{"formula": "C16 Zr2Ni", "sg": "I4/mcm", "xc": "HSE06+D3", "m_spin(Ni) [μB]": 0.00}
{"formula": "NiAs-type NiS", "xc": "AM05", "m_spin(Ni) [μB]": 0.00, "measured": "ordered moment = 1.7 μB (nickel arsenide structure, for Ni, low-temperature antiferromagnetic phase)"}
{"formula": "Ni3S4", "sg": "Fd-3m", "xc": "B3LYP", "m_spin(Ni) [μB]": 1.35}
{"formula": "pyrite-type NiSe2", "xc": "MS2", "m_spin(Ni) [μB]": 1.28}